Simulation summary

When Ca1 O4 Tm2 (Fd-3m) (temperature: 600, mass of: Ca, mass: 167.0) is calculated with Boltzmann equation in r²SCAN, with Ca's mass set to 167, the average lattice thermal conductivity at 600 K (BTE, r2SCAN) with the atomic mass of one element changed is 6.84 W m⁻¹ K⁻¹, the lattice thermal conductivity along the most conductive direction at 600 K (BTE, r2SCAN, atomic mass of one element changed) is 6.84 W m⁻¹ K⁻¹, the smallest principal component of the lattice thermal conductivity tensor at 600 K from the Boltzmann transport equation with r²SCAN and a modified mass for one element is 6.84 W m⁻¹ K⁻¹, the ratio of κph along the most conductive direction to that along the least conductive at 600 K with one element assigned a different mass (Boltzmann transport, r²SCAN meta-GGA) is 1.00, the isotopically pure average lattice thermal conductivity at 600 K (r2SCAN, BTE, one element's mass changed) is 6.89 W m⁻¹ K⁻¹ and the mean phonon Γ/ω at 600 K (r2SCAN BTE, atomic mass of one species altered) is 3.64 %.
We ran Boltzmann equation in r²SCAN, with Ca's mass set to 10 on grossite (CaAl4O7) (temperature: 600, mass of: Ca, mass: 10.0) and found that its average lattice thermal conductivity at 600 K (BTE, r2SCAN) with the atomic mass of one element changed is 6.35 W m⁻¹ K⁻¹, its lattice thermal conductivity along the most conductive direction at 600 K (BTE, r2SCAN, atomic mass of one element changed) is 8.15 W m⁻¹ K⁻¹, its smallest principal component of the lattice thermal conductivity tensor at 600 K from the Boltzmann transport equation with r²SCAN and a modified mass for one element is 5.17 W m⁻¹ K⁻¹, its ratio of κph along the most conductive direction to that along the least conductive at 600 K with one element assigned a different mass (Boltzmann transport, r²SCAN meta-GGA) is 1.58, its isotopically pure average lattice thermal conductivity at 600 K (r2SCAN, BTE, one element's mass changed) is 6.35 W m⁻¹ K⁻¹ and its mean phonon Γ/ω at 600 K (r2SCAN BTE, atomic mass of one species altered) is 2.34 %.